Simulation summary

PET-OMat-S (machine-learned potential) gives Sc3Pt2 in P-3m1, #164 a formation energy of -1.06 eV per atom.
rSCAN gives LaPtN in P4_2/mmc, #131 (remark: doubtful: it includes the strain energy of another functional's geometry) a formation energy of -1.07 eV per atom.
HSE06 hybrid DFT predicts that ZrPtPb in F-43m, #216 (remark: doubtful: it includes the strain energy of another functional's geometry) has a formation energy of -0.95 eV per atom.
r2SCAN+D3(BJ)-ATM predicts that Mg2SnO4 in P-3m1, #164 (remark: doubtful: it includes the strain energy of another functional's geometry) has a formation energy of -2.32 eV per atom.
HSE06 hybrid DFT predicts that Sc2AsN in P4/mmm, #123 has a formation energy of -1.25 eV per atom.
MACE-MPA-0 (machine-learned potential) gives Sc2MnOs2Sn in P-3m1, #164 a formation energy of -0.22 eV per atom.
GGA-PBEsol gives HfNb2N in P4/nmm a formation energy of -0.89 eV per atom.
r2SCAN meta-GGA gives Rb2PtC2 in P-3m1, #164 a formation energy of -0.21 eV per atom.
HSE06 hybrid DFT gives Pd2CuZn6 in P-62m, #189 (remark: doubtful: it includes the strain energy of another functional's geometry) a formation energy of -0.33 eV per atom.
vdW-DF3-opt1 gives BaMgGa in P4/nmm, #129 (remark: doubtful: it includes the strain energy of another functional's geometry) a formation energy of -0.36 eV per atom.
HSE06 hybrid DFT gives Sc4AsSe3 in Cmmm, #65 a formation energy of -1.75 eV per atom.
GGA-PBEsol gives Cu2GeO3 in Cc, #9 a formation energy of -0.88 eV per atom.